Simulation summary

Q: What does AM05 give for tetragonal Nb4CuAl (space group I422, tetragonal)?
A: The calculated band gap is 0.00 eV.

Task: estimate the r²SCAN+rVV10 result for tetragonal SrPb3O4 (space group I4mm, tetragonal) (remark: doubtful: the cell and its end members may not have kept one structure).
Answer: formation energy referenced to the P4/nmm phases of PbO and SrO 8.975 meV per atom

Q: What does HLE16 give for orthorhombic HgPbS (space group Pmn2_1, orthorhombic)?
A: The direction-averaged optical dielectric constant is 8.669 and the n_avg (long-wavelength limit, mean over directions) is 2.944.

Task: estimate the PBEsol result for cubic CaYZn4 (space group F-43m, cubic) (remark: without LO-TO splitting).
Answer: highest-frequency Γ mode without LO–TO splitting 202 cm^-1